Computed values

Decohesion at a (0001) layer of rhenium atoms substituting for cobalt in Co [P6₃/mmc] (Re areal density 4.78 nm⁻², i.e. 1 per 4 in-plane primitive cells, uncharged cell, interlayer spacing 1.98 Å at the cut) was studied in RPBE on rescaled PBEsol geometries (remark: the same calculation in PBEsol missed its lab check), where its change in relaxed ideal work of fracture per Re atom (energy at the new surface minus that in the bulk, negative if embrittling) equals 0.32 eV and its relative change in relaxed W_sep vs. the pure crystal equals 6.2 %.